DFT results

Nb5Te4 [#87] by DFT (PBE) → theoretical energy gap 0.0 eV
ordered InP0.8As0.2 [#160] by PET-OMat-S (machine-learned potential) → enthalpy of formation -0.2 eV atom⁻¹
InGaSe2 [R3m], sheet, 1 layer by r2SCAN meta-GGA (remark: doubtful: it includes the strain energy of another functional's geometry) → enthalpy of formation -0.6 eV atom⁻¹
Cr3Fe3Ir2 [#187], nickel incorporated on the iron sublattice (Ni(Fe)), 1/9 substitution by DFT-LDA → density of states within about 0.4 eV of the Fermi energy 1.046 states/eV per atom
Ge7S2SeTe4 [#8], neutral missing germanium atom (V(Ge)) (site 6 of 7), 42-atom cell, chemical potentials of the pure elements by PET-OMat-S (machine-learned potential) → energy of formation 0.0 eV
alpha-AlF3 [#167], silicon incorporated on the aluminum sublattice (Si(Al)), 1/8 substitution by MACE-MPA-0 (machine-learned potential) (remark: doubtful) → substitution energy 4.6 eV
Hf2Zr3S10 [C2/m], sheet, 2 layers by PET-OMAD-S+D3(BJ) (machine-learned potential) → cleavage energy E_cl 0.7 J/m2
GaB3Sb2P2 [#35] by DFT-LDA (remark: doubtful: the k-mesh, or the interpolation on it, may be too coarse) → θ_D from the mean sound velocity 519.0 K
HfNbSe4 [P2/m] by PBE+D3(BJ) → density of states within about 0.2 eV of the Fermi energy 0.427 states/eV per atom
ordered Ge0.5Si2.5N4 [#6], neutral missing silicon atom (V(Si)) (site 5 of 5), supercell size: 28 atoms by DFT (PBEsol) → mean outward NN displacement Δr around the defect 0.119 Å, maximum atomic displacement in the host lattice 0.228 Å
Lu2Si3N4O3(100) slab [#113], d_slab = 11.4 Å by r2SCAN meta-GGA → electron affinity χ 3.0 eV
NbSiC2 [#156], zirconium incorporated on the niobium sublattice (Zr(Nb)) (site 3 of 3), 1/9 substitution by rev-vdW-DF2 → density of states within about 0.4 eV of the Fermi energy 0.347 states/eV per atom